PBE0 run on Rb2SiS3 (space group C2/m), Sn substituting for Si, 1 in 6 finished: computed widest gap near the Fermi level = 4.395 eV, computed gap between filled and empty levels = 4.395 eV
r2SCAN+D3(BJ) run on GaSBr (space group Pmn21), sheet, 1 layer finished: electron affinity = 4.04 eV